{"compound": "B8 AlAs", "experiment": "bulk modulus 73 GPa (NiAs type, high-pressure phase, extrapolated to zero pressure, EDXD)", "method": "r²SCAN+rVV10", "incompressibility [GPa]": 95}
{"compound": "BaBiSb(111̄) surface", "space_group": "P2₁/m, no. 11", "method": "r²SCAN+rVV10", "work function Φ [eV]": 3.37}
{"compound": "InS", "space_group": "P6₃/mmc, no. 194", "experiment": "InS (Pnnm): density 5.18 g/cm³", "method": "vdW-DF3-opt2", "calculated density [g/cm³]": 4.60, "decomposition energy ΔE_d (compound minus competing phases) [meV/atom]": 20}
{"compound": "IMnS", "space_group": "Pmmn, no. 59", "method": "r²SCAN+rVV10", "E_exf per unit area [meV/Å²]": 16.0}
{"compound": "Co₂NiSi₂(010) surface", "space_group": "Pmma, no. 51", "method": "r²SCAN", "r2SCAN-calculated adsorption energy E_ads for H₂O [eV]": -0.79}
{"compound": "CdCl₆Hf", "space_group": "P3̄1c, no. 163", "method": "r²SCAN+rVV10", "V/N [Å³/atom]": 26.5}
{"compound": "GaSb", "experiment": "formation enthalpy -41.8 kJ/mol (298 K)", "method": "HSE06+D3", "heat of formation [eV/atom]": -0.19}
{"compound": "forsterite (Mg₂O₄Si)", "space_group": "Pnma, no. 62", "system": "(010) surface plane", "method": "r²SCAN", "ionization potential [eV]": 5.84}
{"compound": "BaCu₄S₄", "space_group": "I4/m, no. 87", "method": "r²SCANh", "calculated density [g/cm³]": 5.09, "decomposition energy ΔE_d (compound minus competing phases) [meV/atom]": 30}
{"compound": "Be₂CdSe₃(010) surface", "space_group": "Fdd2, no. 43", "method": "r²SCAN", "surface energy per unit area [J m⁻²]": 0.40}
{"compound": "beta-Ta", "space_group": "P42/mnm", "experiment": "Ta (phase not stated): mean surface energy 2.5 J/m² (at melting point)", "method": "r²SCAN", "particle elongation (Gibbs–Wulff construction)": 1, "equilibrium crystal shape (ECS) flatness": 1.02, "Wulff area fraction of the main facet family [%]": 27, "area-weighted mean surface energy from the Wulff construction [J m⁻²]": 2.80, "energy of formation for a particle 5 nanometres in size [eV/atom]": 0.387, "ECS sphericity": 0.97}
{"compound": "KS₂Sb", "space_group": "C2/c, no. 15", "method": "r²SCAN", "V/N [Å³/atom]": 29.9}
{"compound": "Ba₈BeO₁₆Sn₇", "space_group": "P1, no. 1", "method": "r²SCANh", "calculated energy band gap [eV]": 2.01}
{"compound": "Al₂GeMn₃", "space_group": "C2/m, no. 12", "method": "r²SCAN", "V/N [Å³/atom]": 13.9}
{"compound": "FeSi-type SiTc", "method": "r²SCAN", "V/N [Å³/atom]": 13.3}
{"compound": "Ba₆HORb₂Sb₅(103) surface", "space_group": "I4/mcm, no. 140", "method": "r²SCAN", "surface energy per unit area [J m⁻²]": 0.51}